r2SCAN predicts that LiBaNb2O6 [P4/mmm] has a density of states within about 0.4 eV of the Fermi level of 0.177 states/eV per atom.
mBEEF gives Mo2RuAl5 [P4/mmm] a density of states within about 0.4 eV of the Fermi level of 0.631 states/eV per atom.
LDA predicts that Hg_Ir (q = 0) in Ir2HgO6 [P-31m] (27-atom host supercell) has a density of states within about 0.4 eV of the Fermi level of 0.718 states/eV per atom, a net spin moment of the cell of 0.001 μB and a largest spin moment on one atom of 0.002 μB.
OFR2 predicts that Hf_Ta in TaPdCu4 [F-43m] (1 out of 4) (remark: doubtful: the average over energy may be far from the value at the Fermi level itself, and can even change the other way) has a density of states within about 0.4 eV of the Fermi level of 0.468 states/eV per atom.
MS-PBEl gives palladium (Pd) a density of states within about 0.4 eV of the Fermi level of 1.703 states/eV per atom.
PBEsol gives NaLi3B4C4 [P-6m2] a density of states within about 0.4 eV of the Fermi level of 0.050 states/eV per atom, a shear modulus (Hill average) of 112.2 GPa, a Young's modulus (Hill average) of 269.6 GPa, an elastic constant C11 of 596.0 GPa, an elastic constant C12 of 89.21 GPa and an elastic constant C13 of -2.20 GPa.
r2SCAN predicts that Sc17TiC12 [C2] has a density of states within about 0.4 eV of the Fermi level of 0.622 states/eV per atom.
HSEsol gives Y_Hf in Co2HfSi2 [I4/mmm] (1 out of 5) a density of states within about 0.4 eV of the Fermi level of 0.284 states/eV per atom.